First-principles data

[GGA-PBEsol] monoclinic AgCuSnTe₃ (No. 11): shortest interatomic distance = 2.511 Å
[r²SCAN] Cs2LiMnH6 (P-3), neutral Mn interstitial, 30-atom cell, from the pure elements: ΔE_f = 2.1 eV
[GAM] tetragonal Ca₂AlO₄ (No. 139), point defect Cd_Al, 1 in every 5 substituted: density of states within about 0.4 eV of the Fermi energy = 0.593 states/eV per atom
[optB88-vdW] monoclinic Pt₅Te (No. 12): density of states within about 0.4 eV of the Fermi energy = 0.870 states/eV per atom